Calculated properties

Compound & Space group & Functional & Lowest zone-center optical phonon frequency (negative if imaginary) [cm-1] \\
\hline
HfZrV$_6$Ge$_4$ & No. 38 & PET-OMat-S (machine-learned potential) & 93.04 \\